With PET-OMAD-S (machine-learned potential), we obtain for cubic Al3 N4 Sc1 [Pm-3m] a VRH shear modulus G of 196.5 GPa, a Young's modulus (Voigt–Reuss–Hill average) of 466.6 GPa, a mixing energy relative to ScN and AlN in the Fm-3m structure of 158.0 meV/atom, a Poisson's ratio (Voigt–Reuss–Hill average) of 0.187, a vL (polycrystal) of 11.14 km s⁻¹ and a polycrystalline transverse sound velocity of 6.910 km s⁻¹.
Calculations on orthorhombic S2 Se1 Te1 Zn4 [Amm2] with Stillinger-Weber (force field) yield a VRH shear modulus G of 35.33 GPa, a Young's modulus (Voigt–Reuss–Hill average) of 93.16 GPa, a highest zone-center phonon frequency of the computed cell of 429.2 cm-1, a mixing energy relative to Zn4Se3Te and Zn4S3Te in the Amm2 structure of -2.522 meV/atom, a Poisson's ratio (Voigt–Reuss–Hill average) of 0.319 and a vL (polycrystal) of 5.246 km s⁻¹.